We ran r2SCAN+rVV10 on a freestanding ZrO2 membrane with (100) faces and 6 cation layers, derived from the centrosymmetric Pbcn polymorph (indexed with a = 5.0 Å, b = 5.6 Å, c = 5.2 Å, 1 × (O → NH) per 29 Å² on each surface) (remark: not checked against measurements; the Pbcn crystal isn't quite a minimum; it may have no barrier to the lower form; sensitive to the arrangement of H; only metastable) and found that its absolute vacuum-level difference between the two surfaces is 0.00 eV.